Simulation summary

cubic CaAuBi (space group #216) / r2SCAN+rVV10 / Ca 3d partial density of states at the Fermi level per eV per Ca atom: 0.041 / Au 5d partial density of states at the Fermi level per eV per Au atom: 0.011 / Bi 6s partial density of states at the Fermi level per eV per Bi atom: 0.017 / Bi 6p partial density of states at the Fermi level per eV per Bi atom: 0.092
triclinic HgMnO<sub>3</sub> (space group #2) / r2SCAN+U / abs(m<sub>spin</sub>) on Mn (SOC): 2.61 Bohr magnetons
trigonal CsScVBr<sub>6</sub> (space group #149) / HSE06 hybrid DFT / magnitude of the largest V magnetic moment within atomic spheres: 2.59 Bohr magnetons
orthorhombic Y<sub>2</sub>CoGe<sub>6</sub> (space group #38) / r2SCAN meta-GGA / Y 4d orbital occupancy per atom: 2.2 / normalized first moment of the occupied Y 4d projected density of states about E<sub>F</sub>: -2.63 eV / Co 3d orbital occupancy per atom: 8.0 / normalized first moment of the occupied Co 3d projected density of states about E<sub>F</sub>: -1.55 eV / Ge 4s orbital occupancy per atom: 1.4 / normalized first moment of the occupied Ge 4s projected density of states about E<sub>F</sub>: -8.54 eV